First-principles data

Crystal & Functional & ΔE of the hop [eV] & Migration energy [eV] \\
\hline
O→Si⁴⁺→O hopping pathway for O in a-SiO$_2$ at ε = +3.0% (structure G, site 61, θ(Si–O–Si) = 130°, 133°) & PET-MAD (a learned potential) & -1.18 & 1.58 \\
Si hopping along O-Si⁴⁺-O at a Si(110)/SiO2 interface, model A (around 8: Si-O-Si 129° and 153°) at -0.1% strain & PET-MAD (a learned potential) & -0.309 & 0.581 \\